Formula & Symmetry & System & Theory & Remark & Result \\
\hline
SrRuO3 & Pnma & double counting: fixed, bands: r2scan, kelvin: 600 & r2SCAN+DMFT at 600 K with a fixed double counting, paramagnetic, with an assumed rate for phonons & - & paramagnet's resistivity at 600 K by DMFT 191 μΩ cm \\
SrMn$_2$GaAs$_3$ & R3m, rhombohedral & j: 1.1, double counting: fixed, bands: r2scan, kelvin: 600 & r2SCAN+DMFT at 600 K with J = 1.1 eV and a fixed double counting, paramagnetic, with an assumed rate for phonons & with mostly assumed scattering & paramagnet's resistivity at 600 K by DMFT 693 μΩ cm \\
V7Fe17Ga8 & I4mm & double counting: fixed, bands: pbesol, kelvin: 600 & PBEsol+DMFT at 600 K with a fixed double counting, paramagnetic, with an assumed rate for phonons & - & paramagnet's resistivity at 600 K by DMFT 399 μΩ cm \\
TiMnCo$_4$Zn$_2$ & P4/mmm, tetragonal & double counting: fixed, bands: r2scan, kelvin: 600 & r2SCAN+DMFT at 600 K with a fixed double counting, paramagnetic, with an assumed rate for phonons & - & paramagnet's resistivity at 600 K by DMFT 232 μΩ cm \\
Fe$_3$Cu$_3$Zn$_2$ & P4/mmm, tetragonal & double counting: fixed, bands: r2scan, kelvin: 600 & r2SCAN+DMFT at 600 K with a fixed double counting, paramagnetic, with an assumed rate for phonons & - & paramagnet's resistivity at 600 K by DMFT 75 μΩ cm; paramagnet's Seebeck coefficient at 600 K by DMFT -7 μV/K \\
Fe3Co2Ir3 & R-3m & - & r2SCAN+DMFT at 600 K with a fixed double counting, paramagnetic, with an assumed rate for phonons & - & paramagnet's resistivity at 600 K by DMFT 55 μΩ cm; paramagnet's Seebeck coefficient at 600 K by DMFT 1 μV/K \\
CoNiCu$_2$ & P$\bar{6}$m2, hexagonal & double counting: fixed, bands: pbesol, kelvin: 600 & PBEsol+DMFT at 600 K with a fixed double counting, paramagnetic, with an assumed rate for phonons & - & paramagnet's resistivity at 600 K by DMFT 47 μΩ cm \\
V$_{13}$O$_{16}$ & I$\bar{4}$3m, cubic & double counting: fixed, bands: r2scan, kelvin: 600 & r2SCAN+DMFT at 600 K with a fixed double counting, paramagnetic, with an assumed rate for phonons & - & paramagnet's resistivity at 600 K by DMFT 421 μΩ cm; paramagnet's Seebeck coefficient at 600 K by DMFT 72 μV/K \\
Nb4Fe5Sb4 & P-43m & j: 0.2, double counting: fixed, bands: r2scan, kelvin: 600 & r2SCAN+DMFT at 600 K with J = 0.2 eV and a fixed double counting, paramagnetic, with an assumed rate for phonons & with mostly assumed scattering, and sensitive to the k-mesh & paramagnet's resistivity at 600 K by DMFT 1098 μΩ cm \\
NiVO$_2$ & P2$_1$/m, monoclinic & double counting: fixed, bands: r2scan, kelvin: 600 & r2SCAN+DMFT at 600 K with a fixed double counting, paramagnetic, with an assumed rate for phonons & - & paramagnet's resistivity at 600 K by DMFT 267 μΩ cm \\
KMn$_3$ & P6$_3$/mmc, hexagonal & u: 5.9, double counting: fixed, bands: r2scan, kelvin: 600 & r2SCAN+DMFT at 600 K with U = 5.9 eV and a fixed double counting, paramagnetic, with an assumed rate for phonons & - & paramagnet's resistivity at 600 K by DMFT 280 μΩ cm; paramagnet's Seebeck coefficient at 600 K by DMFT 1 μV/K \\
Mn$_2$Co$_4$AlSn & R$\bar{3}$m, rhombohedral & double counting: fixed, bands: pbesol, kelvin: 600 & PBEsol+DMFT at 600 K with a fixed double counting, paramagnetic, with an assumed rate for phonons & - & paramagnet's resistivity at 600 K by DMFT 200 μΩ cm; paramagnet's Seebeck coefficient at 600 K by DMFT -7 μV/K \\